Simulation summary

- HfGeO4 (I41/a), interstitial Ag: the study of a defect (r2SCAN, against HSE06's band edges) defect formation energy E_f (EF at midgap, most favorable chemical potentials) 6.58 eV, formation energy of interstitial Ag at mid-gap, referenced to elemental Ag 6.58 eV
- tetragonal Hf₃GeO₈ (I4̄2m, tetragonal), interstitial Cu (Cuᵢ): the study of a defect (r2SCAN, against HSE06's band edges) defect formation energy E_f (EF at midgap, most favorable chemical potentials) 3.72 eV, formation energy of interstitial Cu at mid-gap, referenced to elemental Cu 3.72 eV
- rhombohedral Mg₄As₂Te (R3̄m, rhombohedral), interstitial H (Hᵢ): the study of a defect (r2SCAN, against HSE06's band edges) defect formation energy E_f (EF at midgap, most favorable chemical potentials) 1.83 eV
- cubic Cd₃BeTe₄ (P4̄3m, cubic), Sb-for-Te substitution (Sb(Te)): the study of a defect (r2SCAN+rVV10, against HSE06's band edges, with one trapped carrier's self-interaction removed) defect formation energy E_f (EF at midgap, most favorable chemical potentials) 0.45 eV
- tetragonal LiCuZnSiS₄ (P4̄2₁m, tetragonal), P-for-S substitution (P(S)): the study of a defect (r2SCAN, against HSE06's band edges) defect formation energy E_f (EF at midgap, most favorable chemical potentials) 1.11 eV
- trigonal B₂AsP (P3m1, trigonal), interstitial H (Hᵢ): the study of a defect (r2SCAN+rVV10, against HSE06's band edges) defect formation energy E_f (EF at midgap, most favorable chemical potentials) 2.91 eV
- tetragonal Ba₂LaZr₃AsO₈ (P4/nmm, tetragonal), interstitial H (Hᵢ): the study of a defect (r2SCAN, against HSE06's band edges) defect formation energy E_f (EF at midgap, most favorable chemical potentials) 1.26 eV
- orthorhombic SrHgS₂ (Pnnm, orthorhombic), Na-for-Sr substitution (Na(Sr)): the study of a defect (r2SCAN, against HSE06's band edges) defect formation energy E_f (EF at midgap, most favorable chemical potentials) 0.16 eV